Calculated properties

Crystal & System & Method & Remark & ¹⁷O NMR quadrupolar coupling parameter C_Q [MHz] & Quadrupole asymmetry parameter η \\
\hline
amorphous InGaZnO$_4$ (a-InGaZnO$_4$) & O atom (bonded to 2 In and 2 Zn at 2.02 to 2.16 Å), defect-free, quenched sample 4 & r2SCAN & such values missed their lab check; a learned potential made the glass; the sign means little, as η is near 1 & 1.70 & 0.92 \\